crystal; symmetry; case; method; result
In2SeS; R3m; sheet, 4 layers; PBE+D3(BJ); "mean distance to the nearest neighbour 2.593 Å; height between the outermost atoms 29.80 Å; mean spacing of the layers 8.175 Å"
LaSbTe(100) surface; P4/nmm; 6.6 Å slab; DFT-PBE; "mean distance to the nearest neighbour 3.152 Å; distance between the film's outermost nuclei 4.475 Å; shortest distance between two atoms 3.098 Å"
NiSi4Ti(11-20) surface; R-3m; 7.3 Å slab; DFT-PBEsol; "mean distance to the nearest neighbour 2.322 Å; distance between the film's outermost nuclei 5.498 Å; shortest distance between two atoms 2.259 Å"
HfSeTe; P3m1; atomically thin sheet, layer count 4; PBE+D3(BJ); "mean distance to the nearest neighbour 2.734 Å; height between the outermost atoms 22.54 Å; mean spacing of the layers 6.386 Å"
CrCuS2(11-20) surface; R3m; 6.9 Å slab; DFT (r2SCAN); "mean distance to the nearest neighbour 2.247 Å; distance between the film's outermost nuclei 5.429 Å; shortest distance between two atoms 2.183 Å"
PdSeS; P21/c; (001) surface, 5.7 Å film; DFT-PBEsol; "mean distance to the nearest neighbour 2.241 Å; distance between the film's outermost nuclei 4.678 Å; shortest distance between two atoms 2.034 Å"
hexagonal La2O3; P-3m1; (0001) surface, 18.1 Å film; DFT-PBEsol; "mean distance to the nearest neighbour 2.416 Å; distance between the film's outermost nuclei 16.25 Å; shortest distance between two atoms 2.337 Å"
Heusler MnNi2Sn(110) surface; Fm-3m; 8.4 Å slab; DFT-PBEsol; "mean distance to the nearest neighbour 2.504 Å; distance between the film's outermost nuclei 6.907 Å; shortest distance between two atoms 2.456 Å"
Cl2P2TiZr; Pmm2; atomically thin sheet, layer count 2; PBE+D3(BJ); "mean distance to the nearest neighbour 2.498 Å; height between the outermost atoms 12.69 Å; mean spacing of the layers 7.290 Å"
Fe2Ni3Ru(110) surface; P4/mmm; 3.5 Å slab; DFT-PBEsol; "mean distance to the nearest neighbour 2.374 Å; distance between the film's outermost nuclei 1.739 Å; shortest distance between two atoms 2.326 Å"
MoW2(10-10) surface; P-3m1; 3.9 Å slab; DFT-PBEsol; "mean distance to the nearest neighbour 2.464 Å; distance between the film's outermost nuclei 2.232 Å; shortest distance between two atoms 2.358 Å"
α-OSn; -; atomically thin sheet, layer count 2; PBE+D3(BJ); "mean distance to the nearest neighbour 2.244 Å; height between the outermost atoms 7.163 Å; mean spacing of the layers 4.813 Å"